{"compound": "ZrTiN₂H₂", "space_group": "P4mm", "method": "MACE-MPA-0 (machine-learned potential)", "second-order elastic constant C11 [GPa]": 165.7, "second-order elastic constant C12 [GPa]": 188.4, "second-order elastic constant C13 [GPa]": 29.76, "second-order elastic constant C33 [GPa]": 210.8, "second-order elastic constant C44 [GPa]": -23.06}
{"compound": "K₂CP₂", "space_group": "I4/mmm", "method": "SevenNet-0 (machine-learned potential)", "second-order elastic constant C11 [GPa]": 17.96, "second-order elastic constant C12 [GPa]": 3.52, "second-order elastic constant C13 [GPa]": 2.15, "second-order elastic constant C33 [GPa]": 11.97, "second-order elastic constant C44 [GPa]": -0.30}
{"compound": "Y2CoCuO6", "space_group": "R-3", "method": "PET-OMat-S (machine-learned potential)", "second-order elastic constant C11 [GPa]": 193.4, "second-order elastic constant C12 [GPa]": 196.8, "second-order elastic constant C13 [GPa]": 81.63, "second-order elastic constant C33 [GPa]": 205.7, "second-order elastic constant C44 [GPa]": 21.21}
{"compound": "GaInO₃", "space_group": "R3m", "method": "MACE-MPA-0 (machine-learned potential)", "remark": "doubtful: it relaxed to a cell whose proportions differ from the given one's by over 8%", "second-order elastic constant C11 [GPa]": 128.9, "second-order elastic constant C12 [GPa]": 182.4, "second-order elastic constant C13 [GPa]": 77.89, "second-order elastic constant C33 [GPa]": 52.63, "second-order elastic constant C44 [GPa]": 16.39}
{"compound": "HfMnPtRh", "space_group": "F4̄3m", "method": "GGA-PBEsol", "remark": "doubtful: the cell is unstable against strain in DFT", "second-order elastic constant C11 [GPa]": 120.4, "second-order elastic constant C12 [GPa]": 225.9, "second-order elastic constant C44 [GPa]": 84.76}
{"compound": "CdAu₄As₂", "space_group": "R3̄m", "method": "PET-OMAD-S (machine-learned potential)", "second-order elastic constant C11 [GPa]": 136.8, "second-order elastic constant C12 [GPa]": 125.1, "second-order elastic constant C13 [GPa]": 78.41, "second-order elastic constant C33 [GPa]": 108.1, "second-order elastic constant C44 [GPa]": -2.11}
{"compound": "Hf₃SiO₈", "space_group": "I4̄2m", "method": "HSE", "remark": "doubtful: the cell is unstable against strain in DFT", "second-order elastic constant C11 [GPa]": 351.8, "second-order elastic constant C12 [GPa]": 278.0, "second-order elastic constant C13 [GPa]": 134.7, "second-order elastic constant C33 [GPa]": 367.5, "second-order elastic constant C44 [GPa]": -11.19}
{"compound": "Hf₂Pd₃Si₄", "space_group": "P3̄m1", "method": "PET-OMat-S (machine-learned potential)", "second-order elastic constant C11 [GPa]": 143.2, "second-order elastic constant C12 [GPa]": 95.23, "second-order elastic constant C13 [GPa]": 107.7, "second-order elastic constant C33 [GPa]": 158.0, "second-order elastic constant C44 [GPa]": -19.72}
{"compound": "AgInZnSiTe₄", "space_group": "I4̄", "method": "GGA-PBEsol", "remark": "doubtful: the cell is unstable against strain in DFT", "second-order elastic constant C11 [GPa]": 47.65, "second-order elastic constant C12 [GPa]": 44.36, "second-order elastic constant C13 [GPa]": 36.34, "second-order elastic constant C33 [GPa]": 40.62, "second-order elastic constant C44 [GPa]": -17.83}
{"compound": "Cs₂MnF₂I₄", "space_group": "I4/mmm", "method": "MACE-MPA-0 (machine-learned potential)", "second-order elastic constant C11 [GPa]": 6.38, "second-order elastic constant C12 [GPa]": 14.19, "second-order elastic constant C13 [GPa]": 2.60, "second-order elastic constant C33 [GPa]": 16.03, "second-order elastic constant C44 [GPa]": -25.97}
{"compound": "Cs₂TlBiCl₆", "space_group": "Fm3̄m", "method": "r²SCAN", "second-order elastic constant C11 [GPa]": 45.61, "second-order elastic constant C12 [GPa]": 5.58, "second-order elastic constant C44 [GPa]": 0.16, "modulus of rigidity (Hill average) [GPa]": 4.73, "VRH Young's modulus [GPa]": 13.10}
{"compound": "Ni₂InBi", "space_group": "P4mm", "method": "PET-OMat-S (machine-learned potential)", "second-order elastic constant C11 [GPa]": 99.43, "second-order elastic constant C12 [GPa]": 86.10, "second-order elastic constant C13 [GPa]": 72.17, "second-order elastic constant C33 [GPa]": 124.1, "second-order elastic constant C44 [GPa]": -58.32}
{"compound": "Ca₃OTe₂", "space_group": "P3̄m1", "method": "HSE", "remark": "doubtful: the cell is unstable against strain in DFT", "second-order elastic constant C11 [GPa]": 46.91, "second-order elastic constant C12 [GPa]": 68.92, "second-order elastic constant C13 [GPa]": 31.52, "second-order elastic constant C33 [GPa]": 90.67, "second-order elastic constant C44 [GPa]": 35.19}
{"compound": "CuYS₂", "space_group": "P4̄m2", "method": "GGA-PBEsol", "remark": "doubtful: the cell is unstable against strain in DFT", "second-order elastic constant C11 [GPa]": 101.8, "second-order elastic constant C12 [GPa]": 54.05, "second-order elastic constant C13 [GPa]": 62.22, "second-order elastic constant C33 [GPa]": 67.49, "second-order elastic constant C44 [GPa]": -11.41}
{"compound": "CdGa₂", "space_group": "I4/mmm", "method": "SevenNet-l3i5 (machine-learned potential)", "second-order elastic constant C11 [GPa]": 39.19, "second-order elastic constant C12 [GPa]": 51.80, "second-order elastic constant C13 [GPa]": 44.42, "second-order elastic constant C33 [GPa]": 51.03, "second-order elastic constant C44 [GPa]": -0.89}
{"compound": "Cs₃MoO₃H₃", "space_group": "R3", "method": "PET-MAD-S 1.6+D3(BJ) (machine-learned potential)", "second-order elastic constant C11 [GPa]": 21.31, "second-order elastic constant C12 [GPa]": 40.09, "second-order elastic constant C13 [GPa]": 23.60, "second-order elastic constant C33 [GPa]": 23.51, "second-order elastic constant C44 [GPa]": 9.02}
{"compound": "ordered Sn₀.₅Si₀.₅C₇", "space_group": "R3m", "method": "PET-MAD-S 1.6 (machine-learned potential)", "second-order elastic constant C11 [GPa]": 735.0, "second-order elastic constant C12 [GPa]": 123.6, "second-order elastic constant C13 [GPa]": 40.66, "second-order elastic constant C33 [GPa]": 411.8, "second-order elastic constant C44 [GPa]": -496.6}
{"compound": "CoPTe", "space_group": "P2₁3", "method": "r²SCAN", "remark": "doubtful", "second-order elastic constant C11 [GPa]": 297.6, "second-order elastic constant C12 [GPa]": 25.37, "VRH Poisson's ratio": 0.152, "longitudinal sound velocity vl (polycrystalline) [km/s]": 5.931}
{"compound": "Cu₆Pb", "space_group": "R3̄m", "method": "MACE-MPA-0 (machine-learned potential)", "second-order elastic constant C11 [GPa]": 137.1, "second-order elastic constant C12 [GPa]": 76.94, "second-order elastic constant C13 [GPa]": 45.65, "second-order elastic constant C33 [GPa]": 52.70, "second-order elastic constant C44 [GPa]": 14.14}
{"compound": "CaTiCl6", "space_group": "R-3m", "method": "PET-MAD-S 1.6 (machine-learned potential)", "second-order elastic constant C11 [GPa]": 5.35, "second-order elastic constant C12 [GPa]": 3.71, "second-order elastic constant C13 [GPa]": 0.65, "second-order elastic constant C33 [GPa]": 70.83, "second-order elastic constant C44 [GPa]": 2.60}
{"compound": "ZnLa₂MnO₆", "space_group": "R3̄", "method": "GGA-PBEsol", "second-order elastic constant C11 [GPa]": 246.3, "second-order elastic constant C12 [GPa]": 162.5, "second-order elastic constant C13 [GPa]": 117.4, "second-order elastic constant C33 [GPa]": 283.6, "second-order elastic constant C44 [GPa]": 33.49, "largest on-site spin moment [Bohr magnetons]": 2.487}
{"compound": "Co₃Zn₄", "space_group": "R3̄m", "system": "using the Ir₃Zn₄ cell parameters", "method": "SevenNet-l3i5 (machine-learned potential)", "remark": "doubtful: a control may not isolate what it is meant to, or may not be quite as described", "second-order elastic constant C11 [GPa]": 110.4, "second-order elastic constant C12 [GPa]": 63.25, "second-order elastic constant C13 [GPa]": 20.02, "second-order elastic constant C33 [GPa]": 94.30, "second-order elastic constant C44 [GPa]": 13.03}
{"compound": "WMo₂S₅Te", "space_group": "P3m1", "method": "r2SCAN+D3(BJ)", "remark": "doubtful: the smearing may have much effect on the result", "second-order elastic constant C11 [GPa]": 222.1, "second-order elastic constant C12 [GPa]": 52.04}
{"compound": "Ti₂Ni₆B", "space_group": "Fm3̄m", "method": "PET-OMat-S (machine-learned potential)", "second-order elastic constant C11 [GPa]": 243.9, "second-order elastic constant C12 [GPa]": 153.1, "second-order elastic constant C44 [GPa]": -32.78}
{"compound": "AgZnAs", "space_group": "P63mc", "method": "GGA-PBEsol", "remark": "doubtful: the cell is unstable against strain in DFT", "second-order elastic constant C11 [GPa]": 106.0, "second-order elastic constant C12 [GPa]": 129.9, "second-order elastic constant C13 [GPa]": 38.12, "second-order elastic constant C33 [GPa]": 72.68, "second-order elastic constant C44 [GPa]": 15.25}
{"compound": "terbium oxysulfide", "space_group": "I4/mmm", "method": "SevenNet-l3i5 (machine-learned potential)", "second-order elastic constant C11 [GPa]": 192.1, "second-order elastic constant C12 [GPa]": 49.01, "second-order elastic constant C13 [GPa]": 33.73, "second-order elastic constant C33 [GPa]": 148.2, "second-order elastic constant C44 [GPa]": -12.53}
{"compound": "PdCuGa₂", "space_group": "P4/mmm", "method": "SevenNet-l3i5 (machine-learned potential)", "second-order elastic constant C11 [GPa]": 114.6, "second-order elastic constant C12 [GPa]": 120.9, "second-order elastic constant C13 [GPa]": 109.2, "second-order elastic constant C33 [GPa]": 163.6, "second-order elastic constant C44 [GPa]": 13.55}
{"compound": "PdGeF₆", "space_group": "R3̄m", "method": "GGA-PBEsol", "remark": "doubtful: the cell is unstable against strain in DFT", "second-order elastic constant C11 [GPa]": 10.42, "second-order elastic constant C12 [GPa]": 4.74, "second-order elastic constant C13 [GPa]": 20.33, "second-order elastic constant C33 [GPa]": 148.8, "second-order elastic constant C44 [GPa]": 16.03}
{"compound": "Hf₅FeZn₄", "space_group": "P4/mmm", "method": "SevenNet-l3i5 (machine-learned potential)", "remark": "doubtful: it relaxed to a cell whose proportions differ from the given one's by over 8%", "second-order elastic constant C11 [GPa]": 174.8, "second-order elastic constant C12 [GPa]": 112.8, "second-order elastic constant C13 [GPa]": 121.3, "second-order elastic constant C33 [GPa]": 144.2, "second-order elastic constant C44 [GPa]": -8.61}
{"compound": "SrPb₂N₂", "space_group": "P3̄m1", "system": "using the SrCa₂N₂ cell parameters", "method": "r²SCAN", "second-order elastic constant C11 [GPa]": 101.8, "second-order elastic constant C12 [GPa]": 64.36, "second-order elastic constant C13 [GPa]": 123.4, "second-order elastic constant C33 [GPa]": 102.6, "second-order elastic constant C44 [GPa]": 41.32}
{"compound": "lead sulfide", "space_group": "R3m", "method": "PET-OMat-S (machine-learned potential)", "remark": "doubtful: the cell is unstable against strain in DFT", "second-order elastic constant C11 [GPa]": 49.70, "second-order elastic constant C12 [GPa]": 51.00, "second-order elastic constant C13 [GPa]": 9.01, "second-order elastic constant C33 [GPa]": 31.34, "second-order elastic constant C44 [GPa]": 11.09}
{"compound": "Fe₂NiZnP", "space_group": "P4/mmm", "method": "PET-OMat-S (machine-learned potential)", "remark": "not the ground state", "second-order elastic constant C11 [GPa]": 272.6, "second-order elastic constant C12 [GPa]": -2.15, "second-order elastic constant C13 [GPa]": 24.36, "second-order elastic constant C33 [GPa]": 312.1, "second-order elastic constant C44 [GPa]": -0.27}